Computed values

antiperovskite Ti3InC, relaxed using the r2SCAN functional; LAK + Boltzmann transport with a constant relaxation time (remark: the same calculation in r2SCAN missed its lab check on Hall coefficients for a constant mean free path); low-field Hall coefficient R0 at T = 295 K: 2.05 ×10⁻¹⁰ m³/C
CaPtP (Pmc21), r2SCAN-optimized geometry with lattice parameters a < c < b; r²SCAN + Boltzmann transport with a constant relaxation time (remark: this method missed its lab check on Hall coefficients for a constant mean free path; its Fermi surface is small, so slight doping could change this greatly; it has a gap, or nearly one, in some functional, so may be no metal; a component's sign depends on the scattering that is assumed; so anisotropic that a polycrystal's value can lie far from the mean); ordinary low-field Hall coefficient RH for B ∥ a at 295 K (negative for electrons): 436 ×10⁻¹⁰ m³/C; ordinary low-field Hall coefficient RH for B ∥ b at 295 K (negative for electrons): 300 ×10⁻¹⁰ m³/C; low-field ordinary RH (295 K, H ∥ c): 1.78 ×10⁻¹⁰ m³/C; ordinary ⟨RH⟩ (295 K, B → 0, orientation average): 246 ×10⁻¹⁰ m³/C
CsCl-type PdAl; PBEsol + Boltzmann transport with electron-phonon scattering (remark: the same calculation in r2SCAN missed its lab check on Hall coefficients for a constant mean free path; may not be converged); low-field Hall coefficient R0 at T = 295 K: 0.211 ×10⁻¹⁰ m³/C; lattice-scattering-limited Hall mobility at 295 K: 2.7 cm² V⁻¹ s⁻¹
Li2RhAl (F-43m), relaxed using the r2SCAN functional; r²SCAN + Boltzmann transport with a constant relaxation time (remark: this method missed its lab check on Hall coefficients for a constant mean free path; the mean Hall coefficient's sign depends on the scattering that is assumed); low-field Hall coefficient R0 at T = 295 K: 0.145 ×10⁻¹⁰ m³/C
Cr5B3 (I4/mcm), relaxed using the r2SCAN functional; PBEsol + Boltzmann transport with a constant relaxation time (remark: the same calculation in r2SCAN missed its lab check on Hall coefficients for a constant mean free path); ordinary low-field Hall coefficient RH for B ∥ a at 295 K (negative for electrons): -1.41 ×10⁻¹⁰ m³/C; low-field ordinary RH (295 K, H ∥ c): -2.99 ×10⁻¹⁰ m³/C; ordinary ⟨RH⟩ (295 K, B → 0, orientation average): -1.94 ×10⁻¹⁰ m³/C
WAs2 (C2/m), structure optimized with r2SCAN, axes chosen so that a > c > b; r²SCAN+SOC + Boltzmann transport with a constant mean free path (remark: the same calculation in r2SCAN missed its lab check; a component's sign depends on the scattering that is assumed; so anisotropic that a polycrystal's value can lie far from the mean); ordinary ⟨RH⟩ (295 K, B → 0, orientation average): -1.05 ×10⁻¹⁰ m³/C
SrIrP (P213), relaxed using the r2SCAN functional; LAK + Boltzmann transport with a constant relaxation time (remark: the same calculation in r2SCAN missed its lab check on Hall coefficients for a constant mean free path); low-field Hall coefficient R0 at T = 295 K: 11.9 ×10⁻¹⁰ m³/C
TaSe3 (P21/m), DFT-r2SCAN optimised structure, b0 < a0 < c0; LAK + Boltzmann transport with a constant relaxation time (remark: the same calculation in r2SCAN missed its lab check on Hall coefficients for a constant mean free path; without dispersion, so weakly bound layers or chains may lie too far apart; its Fermi surface is small, so slight doping could change this greatly; the mean Hall coefficient's sign depends on the scattering that is assumed; so anisotropic that a polycrystal's value can lie far from the mean); ordinary ⟨RH⟩ (295 K, B → 0, orientation average): -53.0 ×10⁻¹⁰ m³/C
LuAuAl (P-62m), r2SCAN structure; r²SCAN+SOC + Boltzmann transport with a constant relaxation time (remark: the same calculation in r2SCAN missed its lab check on Hall coefficients for a constant mean free path; so anisotropic that a polycrystal's value can lie far from the mean); ordinary low-field Hall coefficient RH for B ∥ a at 295 K (negative for electrons): 3.41 ×10⁻¹⁰ m³/C; low-field ordinary RH (295 K, H ∥ c): 15.4 ×10⁻¹⁰ m³/C; ordinary ⟨RH⟩ (295 K, B → 0, orientation average): 7.40 ×10⁻¹⁰ m³/C
LiPdGa2 (Fm-3m), relaxed using the r2SCAN functional; r²SCAN+SOC + Boltzmann transport with a constant relaxation time (remark: the same calculation in r2SCAN missed its lab check on Hall coefficients for a constant mean free path); low-field Hall coefficient R0 at T = 295 K: 1.32 ×10⁻¹⁰ m³/C
klockmannite CuSe, relaxed using the r2SCAN functional; r²SCAN+SOC + Boltzmann transport with a constant mean free path (remark: the same calculation in r2SCAN missed its lab check; so anisotropic that a polycrystal's value can lie far from the mean); ordinary low-field Hall coefficient RH for B ∥ a at 295 K (negative for electrons): 4.92 ×10⁻¹⁰ m³/C; low-field ordinary RH (295 K, H ∥ c): 7.79 ×10⁻¹⁰ m³/C; ordinary ⟨RH⟩ (295 K, B → 0, orientation average): 5.88 ×10⁻¹⁰ m³/C
LaAu (Cmcm), a < c < b; PBEsol + Boltzmann transport with electron-phonon scattering (remark: the same calculation in r2SCAN missed its lab check on Hall coefficients for a constant mean free path); ordinary low-field Hall coefficient RH for B ∥ a at 295 K (negative for electrons): -2.87 ×10⁻¹⁰ m³/C; ordinary low-field Hall coefficient RH for B ∥ b at 295 K (negative for electrons): -3.14 ×10⁻¹⁰ m³/C; low-field ordinary RH (295 K, H ∥ c): -2.19 ×10⁻¹⁰ m³/C; ordinary ⟨RH⟩ (295 K, B → 0, orientation average): -2.73 ×10⁻¹⁰ m³/C; Hall mobility μH limited by electron-phonon scattering (T = 295 K, from orientationally averaged quantities): 12 cm² V⁻¹ s⁻¹
Zr3Pd4 (R-3), relaxed using the r2SCAN functional; r²SCAN+SOC + Boltzmann transport with a constant mean free path (remark: the same calculation in r2SCAN missed its lab check; a component's sign depends on the scattering that is assumed); ordinary low-field Hall coefficient RH for B ∥ a at 295 K (negative for electrons): 4.68 ×10⁻¹⁰ m³/C; low-field ordinary RH (295 K, H ∥ c): 3.15 ×10⁻¹⁰ m³/C; ordinary ⟨RH⟩ (295 K, B → 0, orientation average): 4.17 ×10⁻¹⁰ m³/C
LuAl (Pbcm), r²SCAN meta-GGA geometry, axes labelled b, a, c from longest to shortest; LAK + Boltzmann transport with a constant mean free path (remark: the same calculation in r2SCAN missed its lab check; the mean Hall coefficient's sign depends on the scattering that is assumed); ordinary low-field Hall coefficient RH for B ∥ a at 295 K (negative for electrons): -0.214 ×10⁻¹⁰ m³/C; ordinary low-field Hall coefficient RH for B ∥ b at 295 K (negative for electrons): -2.39 ×10⁻¹⁰ m³/C; low-field ordinary RH (295 K, H ∥ c): 0.233 ×10⁻¹⁰ m³/C; ordinary ⟨RH⟩ (295 K, B → 0, orientation average): -0.791 ×10⁻¹⁰ m³/C
Heusler ScAg2In, relaxed using the r2SCAN functional; PBEsol + Boltzmann transport with a constant relaxation time (remark: the same calculation in r2SCAN missed its lab check on Hall coefficients for a constant mean free path; the mean Hall coefficient's sign depends on the scattering that is assumed); low-field Hall coefficient R0 at T = 295 K: -0.086 ×10⁻¹⁰ m³/C
HfCoP (Pnma), r2SCAN structure, axes b < a < c; r²SCAN + Boltzmann transport with a constant relaxation time (remark: this method missed its lab check on Hall coefficients for a constant mean free path; its Fermi surface is small, so slight doping could change this greatly); ordinary low-field Hall coefficient RH for B ∥ a at 295 K (negative for electrons): -235 ×10⁻¹⁰ m³/C; ordinary low-field Hall coefficient RH for B ∥ b at 295 K (negative for electrons): 10.4 ×10⁻¹⁰ m³/C; low-field ordinary RH (295 K, H ∥ c): 123 ×10⁻¹⁰ m³/C; ordinary ⟨RH⟩ (295 K, B → 0, orientation average): -33.7 ×10⁻¹⁰ m³/C
beta-LiPb (Pm-3m), relaxed using the r2SCAN functional; r²SCAN + Boltzmann transport with a constant mean free path (remark: this method missed its lab check; the lattice has imaginary phonons at 295 K in one or more functionals; the bands' parts of the mean Hall coefficient nearly cancel, so unequal scattering could change even its sign); low-field Hall coefficient R0 at T = 295 K: -0.063 ×10⁻¹⁰ m³/C
WC-type NbN (P-6m2), relaxed using the r2SCAN functional; PBEsol + Boltzmann transport with a constant relaxation time (remark: the same calculation in r2SCAN missed its lab check on Hall coefficients for a constant mean free path); ordinary low-field Hall coefficient RH for B ∥ a at 295 K (negative for electrons): 57.2 ×10⁻¹⁰ m³/C; low-field ordinary RH (295 K, H ∥ c): 29.7 ×10⁻¹⁰ m³/C; ordinary ⟨RH⟩ (295 K, B → 0, orientation average): 48.0 ×10⁻¹⁰ m³/C
PdBi (P63/mmc), relaxed using the r2SCAN functional; r²SCAN + Boltzmann transport with a constant mean free path (remark: this method missed its lab check); ordinary low-field Hall coefficient RH for B ∥ a at 295 K (negative for electrons): -1.12 ×10⁻¹⁰ m³/C; low-field ordinary RH (295 K, H ∥ c): -1.84 ×10⁻¹⁰ m³/C; ordinary ⟨RH⟩ (295 K, B → 0, orientation average): -1.36 ×10⁻¹⁰ m³/C
Ni5Ga3Sn2 (Cmcm), r2SCAN-optimized geometry with lattice parameters a < c < b; PBEsol + Boltzmann transport with a constant mean free path (remark: the same calculation in r2SCAN missed its lab check; so anisotropic that a polycrystal's value can lie far from the mean); ordinary low-field Hall coefficient RH for B ∥ a at 295 K (negative for electrons): 2.87 ×10⁻¹⁰ m³/C; ordinary low-field Hall coefficient RH for B ∥ b at 295 K (negative for electrons): 0.141 ×10⁻¹⁰ m³/C; low-field ordinary RH (295 K, H ∥ c): 0.332 ×10⁻¹⁰ m³/C; ordinary ⟨RH⟩ (295 K, B → 0, orientation average): 1.12 ×10⁻¹⁰ m³/C
BaGa2H2 (P-3m1), relaxed using the r2SCAN functional; HSE06 + Boltzmann transport with a constant relaxation time (remark: the same calculation in r2SCAN missed its lab check on Hall coefficients for a constant mean free path; its Fermi surface is small, so slight doping could change this greatly; the mean Hall coefficient's sign depends on the scattering that is assumed); ordinary low-field Hall coefficient RH for B ∥ a at 295 K (negative for electrons): -89.0 ×10⁻¹⁰ m³/C; low-field ordinary RH (295 K, H ∥ c): 772 ×10⁻¹⁰ m³/C; ordinary ⟨RH⟩ (295 K, B → 0, orientation average): 198 ×10⁻¹⁰ m³/C
simple cubic Sb, relaxed using the r2SCAN functional; r²SCAN + Boltzmann transport with a constant mean free path (remark: this method missed its lab check; without dispersion, so weakly bound layers or chains may lie too far apart; the lattice has imaginary phonons at 295 K in one or more functionals; the bands' parts of the mean Hall coefficient nearly cancel, so unequal scattering could change even its sign); low-field Hall coefficient R0 at T = 295 K: 0.194 ×10⁻¹⁰ m³/C
Hf5CuPb3 (P63/mcm), relaxed using the r2SCAN functional; r²SCAN + Boltzmann transport with a constant relaxation time (remark: this method missed its lab check on Hall coefficients for a constant mean free path; a component's sign depends on the scattering that is assumed; may not be converged; so anisotropic that a polycrystal's value can lie far from the mean); ordinary low-field Hall coefficient RH for B ∥ a at 295 K (negative for electrons): -1.47 ×10⁻¹⁰ m³/C; low-field ordinary RH (295 K, H ∥ c): -4.33 ×10⁻¹⁰ m³/C; ordinary ⟨RH⟩ (295 K, B → 0, orientation average): -2.42 ×10⁻¹⁰ m³/C
rocksalt NbC; RPBE + Boltzmann transport with electron-phonon scattering (remark: the same calculation in r2SCAN missed its lab check on Hall coefficients for a constant mean free path); low-field Hall coefficient R0 at T = 295 K: -0.539 ×10⁻¹⁰ m³/C; lattice-scattering-limited Hall mobility at 295 K: 2.4 cm² V⁻¹ s⁻¹
CaPtCd (Pnma), DFT-r2SCAN optimised structure, b0 < a0 < c0; r²SCAN+SOC + Boltzmann transport with a constant relaxation time (remark: the same calculation in r2SCAN missed its lab check on Hall coefficients for a constant mean free path); ordinary low-field Hall coefficient RH for B ∥ a at 295 K (negative for electrons): 0.521 ×10⁻¹⁰ m³/C; ordinary low-field Hall coefficient RH for B ∥ b at 295 K (negative for electrons): -1.96 ×10⁻¹⁰ m³/C; low-field ordinary RH (295 K, H ∥ c): 0.821 ×10⁻¹⁰ m³/C; ordinary ⟨RH⟩ (295 K, B → 0, orientation average): -0.206 ×10⁻¹⁰ m³/C
NaSn2As2 (R-3m), r2SCAN structure; r²SCAN + Boltzmann transport with a constant relaxation time (remark: this method missed its lab check on Hall coefficients for a constant mean free path; without dispersion, so weakly bound layers or chains may lie too far apart; the mean Hall coefficient's sign depends on the scattering that is assumed; so anisotropic that a polycrystal's value can lie far from the mean); ordinary low-field Hall coefficient RH for B ∥ a at 295 K (negative for electrons): -8.21 ×10⁻¹⁰ m³/C; low-field ordinary RH (295 K, H ∥ c): -5.50 ×10⁻¹⁰ m³/C; ordinary ⟨RH⟩ (295 K, B → 0, orientation average): -7.31 ×10⁻¹⁰ m³/C
gamma-MoC, relaxed using the r2SCAN functional; r²SCAN + Boltzmann transport with a constant relaxation time (remark: this method missed its lab check on Hall coefficients for a constant mean free path); ordinary low-field Hall coefficient RH for B ∥ a at 295 K (negative for electrons): 5.74 ×10⁻¹⁰ m³/C; low-field ordinary RH (295 K, H ∥ c): 8.10 ×10⁻¹⁰ m³/C; ordinary ⟨RH⟩ (295 K, B → 0, orientation average): 6.52 ×10⁻¹⁰ m³/C
Ca3Ir4Si4 (I-43m), relaxed using the r2SCAN functional; r²SCAN + Boltzmann transport with a constant mean free path (remark: this method missed its lab check; the bands' parts of the mean Hall coefficient nearly cancel, so unequal scattering could change even its sign); low-field Hall coefficient R0 at T = 295 K: -1.27 ×10⁻¹⁰ m³/C
Li2Rh3B2 (Pbam), r²SCAN meta-GGA geometry, axes labelled b, a, c from longest to shortest; HSE06 + Boltzmann transport with a constant mean free path (remark: the same calculation in r2SCAN missed its lab check; the mean Hall coefficient's sign depends on the scattering that is assumed); ordinary low-field Hall coefficient RH for B ∥ a at 295 K (negative for electrons): 8.12 ×10⁻¹⁰ m³/C; ordinary low-field Hall coefficient RH for B ∥ b at 295 K (negative for electrons): 6.90 ×10⁻¹⁰ m³/C; low-field ordinary RH (295 K, H ∥ c): -14.0 ×10⁻¹⁰ m³/C; ordinary ⟨RH⟩ (295 K, B → 0, orientation average): 0.346 ×10⁻¹⁰ m³/C
La2Rh2Cd (P4/mbm), relaxed using the r2SCAN functional; r²SCAN + Boltzmann transport with a constant relaxation time (remark: this method missed its lab check on Hall coefficients for a constant mean free path); ordinary low-field Hall coefficient RH for B ∥ a at 295 K (negative for electrons): -4.82 ×10⁻¹⁰ m³/C; low-field ordinary RH (295 K, H ∥ c): -11.4 ×10⁻¹⁰ m³/C; ordinary ⟨RH⟩ (295 K, B → 0, orientation average): -7.03 ×10⁻¹⁰ m³/C
IrIn3 (Pnma), r²SCAN meta-GGA geometry, axes labelled b, a, c from longest to shortest; HSE06 + Boltzmann transport with a constant mean free path (remark: the same calculation in r2SCAN missed its lab check); ordinary low-field Hall coefficient RH for B ∥ a at 295 K (negative for electrons): -0.082 ×10⁻¹⁰ m³/C; ordinary low-field Hall coefficient RH for B ∥ b at 295 K (negative for electrons): 2.46 ×10⁻¹⁰ m³/C; low-field ordinary RH (295 K, H ∥ c): 3.94 ×10⁻¹⁰ m³/C; ordinary ⟨RH⟩ (295 K, B → 0, orientation average): 2.10 ×10⁻¹⁰ m³/C
Ba5Ga5Sn (P-6m2), relaxed using the r2SCAN functional; HSE06 + Boltzmann transport with a constant mean free path (remark: the same calculation in r2SCAN missed its lab check; may not be converged); ordinary low-field Hall coefficient RH for B ∥ a at 295 K (negative for electrons): 15.2 ×10⁻¹⁰ m³/C; low-field ordinary RH (295 K, H ∥ c): -2.77 ×10⁻¹⁰ m³/C; ordinary ⟨RH⟩ (295 K, B → 0, orientation average): 9.19 ×10⁻¹⁰ m³/C